Computed values

electron-induced loss of a singly charged hydrogen cation from gas-phase SiH3 leaving neutral SiH2 and 2 free electrons; r2SCAN-D4//ωB97X-D3(BJ) (remark: not checked against measurements); reaction threshold energy from thermochemistry at 0 K 16.82 eV
gaseous Pt(PMe3), name: (trimethylphosphine)platinum; binary-encounter-Bethe (BEB) theory on Hartree-Fock orbitals with an ωB97M-V threshold (remark: not checked against measurements; its ionization threshold is unsure; Hartree-Fock's electronic state may differ from DFT's); total electron ionization cross section at 50 eV 19.9 Å²; total electron ionization cross section at 70 eV 20.6 Å²; total electron ionization cross section at 100 eV 19.8 Å²; total electron ionization cross section at 200 eV 15.5 Å²; total electron ionization cross section at 500 eV 9.01 Å²; total electron ionization cross section at 1000 eV 5.44 Å²
methylated a-SiO2 slab modeling SiOCH, bearing 2.8 Si-CH3 groups and 1.4 OH groups per nm², reaction O-H* + HBpin → O-B(pin)* + H2 (HBpin = pinacolborane), lateral cell area 1.45 nm², under 10 Pa of gas; transition-state theory on rev-vdW-DF2//r2SCAN+rVV10 (remark: not checked against measurements; one patch of a glass that a learned potential made; the slab may have a lower form); Arrhenius activation energy for product desorption into the gas phase at 250 °C 0.00 eV; log10 of the desorption rate constant of the gaseous product in s⁻¹ at 250 °C 11.8
a-InGaZnO4 at a low density of 5.53 g/cm³, Ga atom (bonded to 4 O; 3.58 Å from the defect) at an O vacancy holding one H (charge -1; as H on metal; the missing O was bonded to 1 In, 1 Ga and 2 Zn; nearest metals Ga at 1.9 Å, Zn at 2.0 Å, In at 2.2 Å, Zn at 2.7 Å and Ga at 3.5 Å); r2SCAN meta-GGA (remark: such values missed their lab check; a learned potential made the glass; it may ionize in a larger cell; metals trap two of the electrons, and in HSE06 such forms are almost never as stable as charge +1); ⁷¹Ga NMR quadrupolar coupling parameter C_Q 16.1 MHz; η (EFG) 0.37
InAs (F-43m) at a substitutional Be doping level of 6.6×10²⁰ cm⁻³ (In-site dopant fraction x = 3.7%), periodic doping, neutral charge state, lattice vectors held at pristine r2SCAN+rVV10 values, SOC off; LAK on r2SCAN geometries (remark: the same calculation in HSE06 missed its lab check); absorption-edge blueshift 0.396 eV; free-hole optical mass m_opt 0.507 m0; ħω_p 1.34 eV
dissociative ionization of gas-phase CrO2Cl(NH2) by electron impact to give CrO2(NH2)⁺ + Cl + 2e⁻; PBE0-D3(BJ)//ωB97X-D3(BJ) (remark: not checked against measurements); reaction threshold energy from thermochemistry at 0 K 12.72 eV
Mo in #229, diffusion of interstitial P; RPBE + harmonic transition-state theory on rescaled r2SCAN geometries and vibrations (remark: not checked against measurements; the barrier differs much at the rougher settings that chose the path; most of the impurity would be trapped at vacancies, so a measured diffusivity would be lower); log₁₀ D (D in m²/s) at 100 °C -10.9; log₁₀ D (D in m²/s) at 400 °C -9.3; log₁₀ D (D in m²/s) at 800 °C -8.6; activation energy for diffusion from the Arrhenius slope at 400 °C 0.27 eV; log₁₀[D₀/(m² s⁻¹)] at 400 °C -7.3
Σ41 (910)[001] symmetric tilt grain boundary in fcc Rh; RPBE (remark: the same calculation in r2SCAN missed its lab check); GBE (grain boundary energy) 1.316 J/m^2